First-principles data

| crystal | space group | method | magnetic moment per atom [μB/atom] |
|---|---|---|---|
| Fe3(PO4)(OH)6·3H2O | Cmc2_1 | r²SCAN+U+rVV10 | 0.17 |